LuS (space group No. 194) by PBEsol → average DOS within approximately ±0.2 eV of the Fermi level 0.587 states/eV per atom, average v_F 4.661 10⁵ m/s
AlAs2Ga2N (space group No. 156), +0.75% biaxial strain in the (0001) plane by PBEsol+D3(BJ) → average DOS within approximately ±0.2 eV of the Fermi level 0.104 states/eV per atom